Simulation summary

With r2SCAN, we obtain for dissolved Sc in RuAl (Pm-3m) (rich limits set by the pure elements or spontaneous vacancies, ignoring other compounds) (remark: this method missed its lab check; this route is in doubt) an equilibrium activation energy Q for diffusion via Ru vacancies in the Ru-rich limit, measured from its lowest-energy site of 5.12 eV, an equilibrium activation energy Q for diffusion via Al vacancies in the Ru-rich limit, measured from its lowest-energy site of 5.68 eV, an equilibrium activation energy Q for diffusion via Ru vacancies in the Al-rich limit, measured from its lowest-energy site of 2.39 eV and an equilibrium activation energy Q for diffusion via Al vacancies in the Al-rich limit, measured from its lowest-energy site of 8.64 eV.